With r2SCAN+rVV10, we obtain for BeHg2Zn2Se5 (beryllium mercury zinc selenide) in I-4m2, tetragonal an electron effective mass m* of 0.09 m_e. With GGA-PBEsol, we obtain for InGeI2Br in Cm, monoclinic an electron effective mass m* of 0.34 m_e. With r2SCAN+rVV10, we obtain for YIn2BiSeS3 in Pm, monoclinic an electron effective mass m* of 0.26 m_e. Calculations on La2LuAlS6 in R3 with optB88-vdW yield an electron effective mass m* of 0.77 m_e. Calculations on NbPtGa in F-43m with LDA yield an electron effective mass m* of 0.10 m_e. Calculations on ordered Mo0.5W0.5O3 in Cmm2, orthorhombic with SG4 (remark: doubtful) yield an electron effective mass m* of 0.40 m_e. With GGA-PBEsol, we obtain for Y4Te3Se3S in C2, monoclinic an electron effective mass m* of 0.42 m_e. With HSE, we obtain for B6N2P2SbAs in P1, triclinic an electron effective mass m* of 0.43 m_e. Calculations on Cu4TiTe4 in I-42m with r²SCAN yield an electron effective mass m* of 0.81 m_e. With r2SCAN+D3(BJ)-ATM, we obtain for BaSrAg2Se3 in Cm an electron effective mass m* of 0.20 m_e. Calculations on Cu2CdSiSe2Te2 in C2 with HISS yield an electron effective mass m* of 0.15 m_e. With HSE, we obtain for NaScSTe in Cc, monoclinic an electron effective mass m* of 0.70 m_e. With MS1, we obtain for BeGeN2 in I-42d an electron effective mass m* of 0.38 m_e. With HSE06+D3(BJ), we obtain for YAt3 in Cmcm, orthorhombic an electron effective mass m* of 0.51 m_e. Calculations on CsRbCa2As2 (cesium rubidium calcium arsenide) in P4mm, tetragonal with WC yield an electron effective mass m* of 0.21 m_e. With r2SCAN+D3(BJ), we obtain for Cd2Al2Se5 in P-3m1 an electron effective mass m* of 0.16 m_e.